First-principles data

Ni₆Sb (No. 166)
functional: DFT-r2SCAN
interband ε2 at 0.5 eV: 108
interband ε2 at 0.75 eV: 54
interband ε2 at 1 eV: 37
interband ε2 at 1.25 eV: 25
interband ε2 at 1.5 eV: 19
interband ε2 at 2 eV: 17

La₄C₂S (No. 166)
functional: r²SCAN+rVV10
interband ε2 at 0.5 eV: 23
interband ε2 at 0.75 eV: 16
interband ε2 at 1 eV: 7.5
interband ε2 at 1.25 eV: 6.0
interband ε2 at 1.5 eV: 9.2
interband ε2 at 2 eV: 13

Bi₄InAu₃Ba₂ (No. 115)
functional: r²SCAN+rVV10
interband ε2 at 0.5 eV: 29
interband ε2 at 0.75 eV: 21
interband ε2 at 1 eV: 23
interband ε2 at 1.25 eV: 22
interband ε2 at 1.5 eV: 23
interband ε2 at 2 eV: 17

Sc₃YSe₄ (No. 65)
functional: DFT-r2SCAN
interband ε2 at 3 eV: 1.1
interband ε2 at 5 eV: 7.3

BaRh2Zn3 (P6/mmm)
functional: DFT-r2SCAN
interband ε2 at 3 eV: 12
interband ε2 at 5 eV: 5.8

Pd₃NiSe₄ (No. 84)
functional: DFT-r2SCAN
interband ε2 at 3 eV: 12
interband ε2 at 5 eV: 7.2

Y2AgGa3 (P63/mmc)
functional: DFT-r2SCAN
interband ε2 at 0.5 eV: 56
interband ε2 at 0.75 eV: 25
interband ε2 at 1 eV: 34
interband ε2 at 1.25 eV: 34
interband ε2 at 1.5 eV: 32
interband ε2 at 2 eV: 17

PtSmSi (No. 109)
functional: DFT-r2SCAN
interband ε2 at 0.5 eV: 54
interband ε2 at 0.75 eV: 46
interband ε2 at 1 eV: 34
interband ε2 at 1.25 eV: 22
interband ε2 at 1.5 eV: 20
interband ε2 at 2 eV: 12

tin antimonide (No. 107)
functional: r²SCAN+rVV10
interband ε2 at 3 eV: 18
interband ε2 at 5 eV: 7.2

Be₂TiScSi₂ (No. 164)
functional: DFT-r2SCAN
interband ε2 at 0.5 eV: 27
interband ε2 at 0.75 eV: 29
interband ε2 at 1 eV: 22
interband ε2 at 1.25 eV: 23
interband ε2 at 1.5 eV: 21
interband ε2 at 2 eV: 18

LaY2Ni4In2 (C2/m)
functional: DFT-r2SCAN
interband ε2 at 0.5 eV: 83
interband ε2 at 0.75 eV: 47
interband ε2 at 1 eV: 30
interband ε2 at 1.25 eV: 23
interband ε2 at 1.5 eV: 19
interband ε2 at 2 eV: 18

InMgAs (No. 166)
functional: r²SCAN+rVV10
interband ε2 at 3 eV: 16
interband ε2 at 5 eV: 7.7

Pb₂Mg₂Ba (No. 129)
functional: DFT-r2SCAN
interband ε2 at 3 eV: 17
interband ε2 at 5 eV: 4.4

Ir₃RuSi₂ (No. 26)
functional: DFT-r2SCAN
interband ε2 at 0.5 eV: 54
interband ε2 at 0.75 eV: 46
interband ε2 at 1 eV: 33
interband ε2 at 1.25 eV: 32
interband ε2 at 1.5 eV: 32
interband ε2 at 2 eV: 24

Zn₃CuSc (No. 11)
functional: DFT-r2SCAN
interband ε2 at 3 eV: 13
interband ε2 at 5 eV: 9.8

YbGa2Se4 (Cccm)
functional: r²SCAN+rVV10
interband ε2 at 3 eV: 1.1
interband ε2 at 5 eV: 8.1